First-principles data

Within r²SCAN, an In atom (neighbours O at 2.08, 2.08, 2.10, 2.12 and 2.19 Å; nearest metal Ga at 3.01 Å; 2.25 Å from the defect) at an O vacancy (charge +2; the missing O was bonded to 3 In and 1 Zn; nearest metals In at 2.3 Å, In at 2.4 Å, In at 2.4 Å, Zn at 2.7 Å and Ga at 3.6 Å) in amorphous indium gallium zinc oxide with an atomic ratio of In:Ga:Zn = 4:1:1 (remark: such values missed their lab check, which had only other elements; a learned potential made the glass; includes a lasting rearrangement of the glass) is found to have a quadrupole coupling C_Q of ¹¹⁵In of 228 MHz and a field-gradient asymmetry η of 0.53.

An In atom (bonded to 5 O; 2.94 Å from the defect) at interstitial H (charge -1; as H on metal; nearest metals In at 1.8 Å, Zn at 2.0 Å, In at 2.8 Å, In at 2.9 Å and Ga at 2.9 Å) in amorphous indium gallium zinc oxide with an atomic ratio of In:Ga:Zn = 2:1:1 was studied in r²SCAN (remark: such values missed their lab check, which had only other elements; a learned potential made the glass; usually not the lowest form at this charge; the sign means little, as η is near 1), where its quadrupole coupling C_Q of ¹¹⁵In equals -197 MHz and its field-gradient asymmetry η equals 1.

An In atom (bonded to 6 O; 3.74 Å from the defect) at interstitial H (charge -1; as H on metal; nearest metals Ga at 1.7 Å, Zn at 1.8 Å, Ga at 2.9 Å, Zn at 2.9 Å and Ga at 3.2 Å) in InGaZnO4 in the amorphous phase was studied in HSE06 on r2SCAN geometries (remark: such values missed their lab check, which had only other elements; a learned potential made the glass; usually not the lowest form at this charge), where its quadrupole coupling C_Q of ¹¹⁵In equals 214 MHz.

An In atom (bonded to 6 O; 2.70 Å from the defect) at interstitial H (charge +1; as a hydroxyl; nearest metals In at 2.5 Å, In at 2.5 Å, In at 2.6 Å, In at 2.7 Å and In at 2.8 Å) in In2O3 in the amorphous phase was studied in HSE06 on r2SCAN geometries (remark: such values missed their lab check, which had only other elements; a learned potential made the glass), where its quadrupole coupling C_Q of ¹¹⁵In equals 221 MHz.

Within r²SCAN, an In atom (bonded to 6 O at 2.06 to 2.53 Å) in amorphous indium gallium zinc oxide with an atomic ratio of In:Ga:Zn = 3:1:2 (defect-free, quenched sample 6) (remark: such values missed their lab check, which had only other elements; a learned potential made the glass) is found to have a quadrupole coupling C_Q of ¹¹⁵In of -110 MHz and a field-gradient asymmetry η of 0.68.

An In atom (bonded to 6 O; 3.71 Å from the defect) at an O vacancy holding one H (charge +1; as H on metal; the missing O was bonded to 1 In and 2 Ga; nearest metals Ga at 1.8 Å, Ga at 2.2 Å, In at 2.5 Å, Ga at 2.8 Å and In at 3.6 Å) in amorphous In-Ga mixed oxide with a molar In-to-Ga ratio of 1:1 was studied in r²SCAN (remark: such values missed their lab check, which had only other elements; a learned potential made the glass), where its quadrupole coupling C_Q of ¹¹⁵In equals 69 MHz and its field-gradient asymmetry η equals 0.53.

An In atom (bonded to 6 O at 2.05 to 2.62 Å) in amorphous indium gallium zinc oxide with an atomic ratio of In:Ga:Zn = 3:1:1 (defect-free, quenched sample 1) was studied in LAK on r2SCAN geometries (remark: such values missed their lab check, which had only other elements; a learned potential made the glass), where its quadrupole coupling C_Q of ¹¹⁵In equals 212 MHz.

Within LAK on r2SCAN geometries, an In atom (bonded to 5 O at 2.09 to 2.31 Å) in amorphous In-Zn oxide (In:Zn = 1:2) (defect-free, quenched sample 1) (remark: such values missed their lab check, which had only other elements; a learned potential made the glass) is found to have a quadrupole coupling C_Q of ¹¹⁵In of -149 MHz.